DFT results

r²SCAN gives intermetallic V2Rh3Pd [Cmmm, orthorhombic] an interband imaginary permittivity ε″ at 3 eV of 25 and an interband imaginary permittivity ε″ at 5 eV of 6.4.